formula; space group; system; functional; remark; result
pristine molybdenum (110) substrate; -; "surface Mo atom (bonded to 10 Mo, and to Ru of the adsorbate; 0.1 Å above the adsorbate-free surface's top heavy atom) beside intact adsorbed (2,4-dimethylpentadienyl)(ethylcyclopentadienyl)ruthenium, coverage 0.89 × 10¹⁴ cm⁻²"; PBEsol ΔSCF on r2SCAN+rVV10 geometries; "its lab check passed, but had no case like this; partly dissociated, with a bond stretched by over 18%"; "core-level Mo 3d5/2 binding energy (from the Fermi level, calibrated to one measured line) 227.73 eV; core-level Mo 3d5/2 binding-energy shift (relative to the substrate's own line) -0.17 eV"
amorphous Ta₂O₅ with 4.7 OH per 100 Å² of surface; -; "tetrakis(dimethylamido)hafnium adsorbed on a full inhibitor layer of aniline (bound by aniline + OH* → C6H6N* + H2O; 3.9 per nm²), less one molecule per cell,, 1.27 nm² supercell"; r2SCAN+rVV10; "not checked against measurements; one patch of a glass that a learned potential made; the slab has a lower form"; molecular adsorption energy (negative if bound) -0.79 eV
XeF2 adsorbed on Si(100)-(2×1), with one F on each dimer atom; -; coverage 0.85 per nm², intact; rev-vdW-DF2//r2SCAN+rVV10; "not checked against measurements; at best metastable, as a reacted form is lower in r2SCAN+rVV10"; adsorption energy (negative if bound) -0.57 eV
reaction Rh(EtCp)(chd)* → Rh(EtCp)* + chd* on Rh(111); -; chd: 1,3-cyclohexadiene; harmonic transition-state theory on optB88-vdW//rev-vdW-DF2; "the same calculation in rev-vdW-DF2 missed its lab check on barriers; a much lower path may exist; DFT didn't follow the whole path"; "log10 of the forward rate constant in s⁻¹ (200 °C) -7.5; log10 of the forward rate constant in s⁻¹ (300 °C) -3.9; log10 of the forward rate constant in s⁻¹ (400 °C) -1.4; log10 of the backward rate constant in s⁻¹ (300 °C, per site at unit coverages) -22.1; log10 of the reaction probability per collision from the gas (300 °C) -8.3"
monoclinic HfO2; P21/c; Os on Hf's site, net spin 3 μB at charge +1 and 2 μB at charge 0; DD-r2SCAN; such values missed their lab check; emission width at 0 K (electron capture at charge +1) 0.52 eV
α-alumina; -; point defect Fe_Al, charge -1, spin 2, about C1 symmetry, nucleus: O with 3 Al at 1.81 to 1.93 Å and 1 Fe at 2.14 Å, 2.14 Å from the atom with the most spin, mean of 3 alike; PBEsol on HSE06 geometries; -; "isotropic ¹⁷O hyperfine coupling a -11.2 MHz; axial ¹⁷O hyperfine coupling b (A∥ = a + 2b) -2.57 MHz; quadrupole coupling eQVzz/h of ¹⁷O 2.28 MHz; net spin on the atom (in its Voronoi cell) 0.061 electrons"
isolated neutral P–Os atom pair; -; lowest-lying state found, central collision (b = 0), energy in the centre-of-mass frame; scalar-relativistic LDA; not checked against measurements; "distance of closest approach (at 1000 eV) 0.576 Å; distance of closest approach (at 3000 eV) 0.4057 Å"
amorphous In2O3; -; "O atom (bonded to 4 In; 3.09 Å from the defect) at an O vacancy (charge 0; the missing O was bonded to 3 In; nearest metals In at 1.7 Å, In at 2.0 Å, In at 2.6 Å, In at 3.8 Å and In at 3.8 Å)"; HSE06 on r2SCAN geometries; "such values missed their lab check; a learned potential made the glass; it may ionize in a larger cell"; quadrupole coupling C_Q of ¹⁷O 2.69 MHz
InGaZnO4; P2/m; Cr on Ga's site, Ga and Zn ordered in rows, charge 0, spin 3/2, about Cs symmetry, nucleus: O with 1 Cr at 1.90 Å, 2 Zn at 1.98 Å and 1 Ga at 2.14 Å, 1.9 Å from the atom with the most spin; r2SCAN on HSE06 geometries; in a test radical the isotropic part was over 25% off the all-electron value; "isotropic ¹⁷O hyperfine coupling a -0.01 MHz; axial ¹⁷O hyperfine coupling b (A∥ = a + 2b) 2.81 MHz"
substrate-free film comprising 5 (111) cation planes of the cubic ZrO₂ crystal (P4̄3m); -; H₂O coverage of 2 per 45 Å² on each side; LDA on r2SCAN+rVV10 geometries; "not checked against measurements; the film left that phase as it relaxed, and what it became depends on the search"; "excess energy per surface area (mean of both faces, relative to the crystal and free H2O at 0 K) 0.254 J/m²; energy relative to the bulk monoclinic (P21/c) phase and free H2O at 0 K 136.5 meV per cation"
single La impurity atom in glassy SiOₓ with x = 1.5; -; ground-state site in each structural model, averaged over models; r2SCAN; "not checked against measurements; the glass is a bond-switching model"; "transition level above valence band (+3/+1) 0.29 eV; transition level above valence band (+1/0) 2.27 eV"
cleavage by OH⁻ in water of the Si–N bond of a corner Si(OH)-NH unit in the silicon nitride cage cluster Si₄(NH)₆ with its remaining corners capped by H; -; 3 additional explicit water molecules, 1 M etchant, associative mechanism; ωB97M-V/SMD//B3LYP-D4; "this method missed its lab check; the change with temperature is unreliable; ωB97M-V's Si-N barriers are far below those from measured etch rates"; "Gibbs energy barrier at 80 °C (largest rise from the reactants or any minimum reached first) 60.5 kJ/mol; log10 of the Eyring rate per bond in s⁻¹ (80 °C, 1 mol/L of etchant) 3.9"
gaseous MoO(OtBu); -; name: (tert-butoxo)oxomolybdenum; ωB97M-V//ωB97X-D3(BJ); not checked against measurements; adiabatic electron affinity 1.06 eV
methylated amorphous SiO₂ with 2.8 × 10¹⁴ Si-CH₃/cm² and 1.4 × 10¹⁴ OH/cm² (SiOCH model); -; 1,3-dimethylimidazol-2-ylidene adsorbed, supercell area 1.45 nm², p_gas = 10 Pa; transition-state theory on ωB97M-V//r2SCAN+rVV10; "not checked against measurements; one patch of a glass that a learned potential made; the slab may have a lower form"; log10 of the equilibrium fractional coverage by the intact molecule, ignoring reactions (250 °C) -2.7
C; Fd-3m; F on C's site, charge +2, spin 1/2, about C3v symmetry, nucleus: C with 1 F at 1.46 Å and 3 C at 1.51 Å, 2.93 Å from the atom with the most spin; DD-PBE0 on HSE06 geometries; -; "isotropic ¹³C hyperfine coupling a 8.03 MHz; axial ¹³C hyperfine coupling b (A∥ = a + 2b) 5.78 MHz; net spin on the atom (in its Voronoi cell) 0.043 electrons"
amorphous InGaZnO_x (In/Ga/Zn molar ratio 1/3/2); -; "O atom (bonded to 1 Ga and 2 Zn; 3.01 Å from the defect) at an O vacancy holding one H (charge -1; as H on metal; the missing O was bonded to 1 In, 1 Ga and 1 Zn; nearest metals Zn at 1.8 Å, In at 2.3 Å, Ga at 2.8 Å, Zn at 3.2 Å and Ga at 3.5 Å)"; LAK on r2SCAN geometries; "such values missed their lab check; a learned potential made the glass; metals trap two of the electrons, and in HSE06 such forms are almost never as stable as charge +1; includes a lasting rearrangement of the glass"; quadrupole coupling C_Q of ¹⁷O 4.13 MHz
aqueous-phase reaction between H₂O and GeF(GeH₃)₃ forming GeH₄ and GeF(OH)(GeH₃)₂; -; pure water as a continuum only, non-dissociated solutes at 1 mol/L; ωB97M-V/C-PCM//B3LYP-D4; checked against only a few measurements; Gibbs energy of reaction at 25 °C -13.5 kJ/mol
amorphous In-Ga-Zn oxide (In:Ga:Zn = 2:3:1); -; O atom (bonded to 2 Ga and 1 Zn at 1.81 to 1.95 Å), defect-free, quenched sample 2; LAK on r2SCAN geometries; "such values missed their lab check; a learned potential made the glass"; quadrupole coupling C_Q of ¹⁷O 3.87 MHz
one H atom captured in an O vacancy in a-InGaZnO_x (In:Ga:Zn = 2:1:2); -; n = 19 electron-trap sites, EF = E_CBM; HSE06 (relaxed in HSE06); "a learned potential made the glass; not checked against measurements"; share of sites whose stable charge is +1 100 %
initially bare Al(110), after adsorbing 2.2 Cl per nm²; -; 0.90 nm² cell; rev-vdW-DF2//r2SCAN+rVV10; r2SCAN+rVV10 missed its lab check on level shifts; "work function 5.18 eV; change in work function from the unmodified surface 0.92 eV"
dissociation of gaseous Ga(SH)₃ into Ga(SH)₂ and SH; -; -; B2GP-PLYP-D3(BJ)//ωB97X-D3(BJ); not checked against measurements; bond dissociation energy at 0 K 3.44 eV
gas-phase dissociative ionization e⁻ + SeEtF → SeEt + F⁺ + 2 e⁻; -; -; ωB97M-V//ωB97X-D3(BJ); not checked against measurements; thermochemical threshold energy at 0 K 20.91 eV
formation of CH₂C* and an adsorbed hydrogen atom from CH₂CH* on silicon-terminated C49-type TiSi₂(021) (Miller indices for a < c < b); -; -; rev-vdW-DF2; not checked against measurements; reaction energy (each species adsorbed separately) 0.24 eV
zinc-blende-type AlN alloyed with Li and Ti at cation fractions of 4.17% and 8.33%, respectively; -; 0 GPa, Al₄₂Ti₄Li₂N₄₈ quasirandom supercell, single configuration; r2SCAN+rVV10; -; "effective coordination number of Al 3.9; mean bond length of Al 1.890 Å; effective coordination number of Li 3.9; mean bond length of Li 2.039 Å; effective coordination number of Ti 3.9; mean bond length of Ti 1.915 Å"